When tetragonal silicon disulfide is calculated with DD-r2SCANH, the calculated E_g is 4.73 eV.

When orthorhombic Ga₃Al₂AsSb₄ (Imm2, no. 44) (uniaxial strain ∥ [010]: -0.75%) is calculated with r2SCAN-L, the calculated E_g is 0.54 eV.

When monoclinic TiGeO₄ (P2₁/c, no. 14) is calculated with DD-r2SCANH, the calculated E_g is 3.44 eV.

We ran SOGGA on orthorhombic MgGeZn₃O₅ (Imm2, no. 44) (keeping the MgCdZn₃O₅ lattice) and found that its calculated E_g is 0.00 eV.

When rhombohedral Hf₂NbSe₆ (R3̄, no. 148) is calculated with HSE12s, the calculated E_g is 0.00 eV.

When InBN2 (P-4m2) (at 4.5 GPa) is calculated with HSE06@PBE, the calculated E_g is 2.03 eV.

When HgCN2 (P21/c) is calculated with CAM-B3LYP, the calculated E_g is 6.28 eV.

We ran r²SCAN on cubic V₄Co₄SiGe₃ (P4̄3m, no. 215) and found that its calculated E_g is 0.85 eV.

We ran LDA on In6PBi4Sb (P3m1) and found that its calculated E_g is 0.00 eV.

We ran HSE06 on tetragonal Ti₂CrH₂ (I4/mmm, no. 139) and found that its calculated E_g is 0.00 eV.

We ran LDA on orthorhombic disilicon dinitride oxide (Cmc2₁, no. 36) and found that its calculated E_g is 4.95 eV.

We ran GAM on rhombohedral gold (R3̄m, no. 166) and found that its calculated E_g is 0.00 eV. When Au (phase not stated) is measured, the band gap is 0 eV (a metal, no gap).

We ran HSE06+D3(BJ) on trigonal WSTe (P3̄m1, no. 164) and found that its calculated E_g is 0.77 eV.

We ran vdW-DF-cx on Pd4AuIn (C2/m) (at 9 GPa) and found that its calculated E_g is 0.00 eV.

When monoclinic ZrTi₂TaN₄ (P2/m, no. 10) is calculated with OFR2, the calculated E_g is 0.00 eV.

We ran r²SCAN on monoclinic CdIn₂S₂Se₂ (C2, no. 5) and found that its calculated E_g is 1.66 eV. When CdIn2S2Se2 (phase not stated) is measured, the band gap is 1.95 eV (298 K).

We ran HSE06 on BiGaO3 (Cm) and found that its calculated E_g is 3.47 eV.

We ran r2SCAN+SOC on tetragonal LaScPt₂Zn (I4̄m2, no. 119) (biaxially strained by -3% in the (001) plane) and found that its calculated E_g is 0.00 eV.

When monoclinic Ga₃SiCN₃ (Pm, no. 6) is calculated with DD-r2SCANH, the calculated E_g is 4.34 eV.

We ran GLLB-SC on tetragonal InGa₂N₃ (I4̄m2, no. 119) (+3% [001] uniaxial strain, lateral dimensions fixed) and found that its calculated E_g is 1.27 eV.

When monoclinic Rb₂CsKAg₄S₄ (C2/m, no. 12) (+2% biaxial strain parallel to (100), zero out-of-plane strain) is calculated with HSE06, the calculated E_g is 1.32 eV.

When triclinic La₂TeSeO₆F₂ (P1, no. 1) is calculated with DD-RSH-CAM+SOC, the calculated E_g is 7.20 eV.

We ran OFR2 on tetragonal SrMgAu₅ (I4̄m2, no. 119) and found that its calculated E_g is 0.00 eV.

We ran HSE06 on monoclinic Cr₂Ta₂C₃ (C2/m, no. 12) and found that its calculated E_g is 0.00 eV.